Crystal & Case & Theory & Remark & Result \\
\hline
Si(111):H & reaction GeH4(g) + H* → GeH3* + H2(g) (exchange with a surface group; the molecule's Ge atom gives one of its own H atoms to the leaving group, and takes the surface's) at a surface Si atom, 1.15 nm² cell & rev-vdW-DF2//r²SCAN+rVV10 & not checked against measurements; the saddle covers only part of the step & activation barrier (from the adsorbed state) 1.93 eV; transition-state energy (relative to the separated reactants) 1.79 eV; reverse barrier (from the adsorbed products) 2.19 eV; overall barrier (largest rise from any state to a later one, desorption included) 1.93 eV \\
gaseous Ru(CO)4(NCMe) & name: (acetonitrile)tetracarbonylruthenium & PBE0-D3(BJ)//ωB97X-D3(BJ) & not checked against measurements & vertical ionization energy 7.59 eV; adiabatic ionization energy 6.61 eV; adiabatic electron affinity (the anion is in loosely held pieces) 1.46 eV; anion vertical detachment energy (the anion is in loosely held pieces) 3.31 eV \\